First-principles data

Crystal; Theory; Remark; Adsorption energy from the free atom (negative if bound) [eV]
isolated Zr adatom on clean Ta-terminated θ-TaN(0001); r2SCAN+rVV10; "this method missed its lab check on metal adatoms; the program warned about an electronic state; the slab's magnetism may be an artefact"; -6.283
single aluminum adatom on platinum (111) subjected to 1.5% in-plane biaxial compression; r2SCAN+rVV10; "this method missed its lab check on metal adatoms; the program warned about an electronic state"; -5.215
a single Ni adatom on Co(0001) under 1.5% of biaxial tension; RPBE; the same calculation in r2SCAN+rVV10 missed its lab check on metal adatoms; -3.297
a single Bi adatom on Ru(10-10); r2SCAN+rVV10; "this method missed its lab check on metal adatoms; the slab's magnetism may be an artefact"; -4.842